1. Br2INaO2 (Cmcm): DFT (PBEsol) volume 26.0 Å³ per atom
2. ordered In0.6Ga0.4Sb (Cm), +1.2% uniaxial strain along [100]: r2SCAN meta-GGA volume 32.8 Å³ per atom
3. Hf2O8SiW (P3m1), at 8 GPa: DFT (PBEsol) volume 23.5 Å³ per atom
4. Ta2NbCo9 (P4/mmm), at 15 GPa: DFT (PBEsol) volume 11.1 Å³ per atom